We ran r2SCAN on tetragonal CrTh2N4 (I4/mmm) and found that its K_0 is 228 GPa.